DFT results

| compound | space group | case | theory | remark | work function [eV] |
|---|---|---|---|---|---|
| InPt2Ti2(100) surface | P4/mbm, #127 | 11.0 Å thin film | DFT-PBEsol | - | 4.16 |
| FePtO2 | - | (11-20) film, slab thickness of about 8 Å, indexed in the ordered cell, Fe atoms nearest the surface replaced with Cr | BEEF-vdW | - | 4.50 |
| Ir2SrAs2(100) surface | I4/mmm, #139 | 6.1 Å thin film | DFT-HSE06 | - | 4.25 |
| Ti2BN(100) surface | Cmcm, #63 | 4.7 Å thin film | HSE12s | - | 3.68 |
| BiInRh(110) surface | F-43m, #216 | 20.5 Å thin film | DFT-HSE06 | - | 4.36 |
| CuPt2Co2(110) surface | Imm2, #44 | 6.4 Å thin film | DFT-HSE06 | doubtful: the run may have ended in a false, metastable or unconverged electronic or spin state | 4.98 |
| CuLa3(100) surface | Imm2, #44 | 7.2 Å thin film | r²SCAN+SOC | - | 2.86 |
| Nb4AlC2As | P-6m2 | (11-20) surface, 4.8 Å film | DFT-r2SCAN | - | 3.88 |
| PdCu2 | I4/mmm | (001) surface, 13.4 Å film | DFT (LDA) | - | 4.78 |
| VAlO3 | P21/m | (010) surface, 12.2 Å film | DFT-PBEsol | not the ground state; doubtful: the cell isn't fully relaxed | 4.02 |
| Pt2TaS2Se4 | Cm, #8 | sheet, 2 ML | DFT (LDA) | doubtful | 5.09 |
| Al2PtBa(001) surface | Cmcm, #63 | 7.3 Å thin film | DFT-PBEsol | - | 3.47 |
| InAg2Mg2 | - | (100) film, slab thickness of about 8 Å, indexed in the ordered cell, Ag atoms nearest the surface replaced with Hg | HISS | doubtful | 4.05 |
| Pd7Rh2(10-10) surface | P-31m, #162 | 12.3 Å thin film | DFT-PBEsol | - | 4.83 |
| NiRu3Y4(100) surface | I4/mmm, #139 | 9.5 Å thin film | DFT-PBEsol | - | 3.58 |
| Cu4Ag(101) surface | P4/mmm, #123 | 10.6 Å thin film | BEEF-vdW | - | 4.57 |